Calculated properties

* SrTlO6Br [P312]: r2SCAN electron effective mass 0.48 electron masses
* Cd3Zn2Se3Te2 [Cm], -1.5% uniaxial strain along [100]: vdW-DF-cx electron effective mass 0.07 electron masses
* YTaN2O [P4mm], at 10 GPa: r2SCAN electron effective mass 0.23 electron masses
* ordered Mg0.25Zn0.75O [Pmc21]: LDA electron effective mass 0.22 electron masses